Formula & Space group & System & Method & Remark & Result \\
\hline
Ga3N2P (110) surface & Cmc21 & 10.2 Å slab & PBEsol+D3 & doubtful: it includes the strain energy of another functional's geometry & E_surf 1.36 J/m2 \\
BaMgAsH (100) surface & P4/nmm & 11.0 Å slab & BEEF-vdW & - & E_surf 0.77 J/m2 \\
La3NiCu3 & C2/m & - & PBEsol & without LO-TO splitting & highest Γ-point phonon frequency 209 1/cm \\
Co2NiGa3 (10-10) surface & P-3m1 & 10.5 Å slab & HSE06 & doubtful: it includes the strain energy of another functional's geometry & E_surf 1.67 J/m2 \\
zinc-blende HgS & - & sodium replacing mercury, site fraction 1/16 & SevenNet-0 (machine-learned potential) & - & substitution energy -1.05 eV \\
SrSn5Te6 & C2/m & Al substituting for Sn (site 3 of 3), 1 in 15 & HSE06 & - & calculated highest occupied to lowest unoccupied eigenvalue gap 0.000 eV \\
PtNi2Ag3O6 & C2/m & (010) surface, 9.0 Å film & PBEsol & - & DOS near EF (about ±0.2 eV) 0.394 states/eV per atom; spin polarization near the Fermi level 81.77 %; largest on-site spin moment 1.213 μ_B \\
CeRu4Sn6 & I-42m & - & r2SCAN & - & atomic volume 21.1 Å³/atom \\